First-principles data

Calculations on ZnIn3PTe3Se (space group #1) with DFT (LDA) (remark: doubtful: it includes the strain energy of another functional's geometry) yield an energy of mixing from ZnIn3PTe4 and ZnIn3PSe4 in the P1 structure of 4.142 meV/atom.